Computed values

crystal & space group & case & method & remark & result \\
\hline
Ge1 Sc2 Te4 & C2/m & conduction-band electrons & HSE06 + spin-orbit coupling & - & absolute Seebeck coefficient S(T = 600 K) at doping level N = 1e+18 cm⁻³ -588 μV/K; absolute Seebeck coefficient S(T = 600 K) at doping level N = 1e+19 cm⁻³ -401 μV/K; absolute Seebeck coefficient S(T = 600 K) at doping level N = 1e+20 cm⁻³ -216 μV/K; absolute Seebeck coefficient S(T = 600 K) at doping level N = 1e+21 cm⁻³ -64 μV/K \\
Ga1 O3 Sc1 & P6$_3$cm & - & r²SCAN & signs depend on the cell's orientation & SHG coefficient d$_{33}$ 1.19 pm/V; SHG coefficient d$_{31}$ -0.60 pm/V \\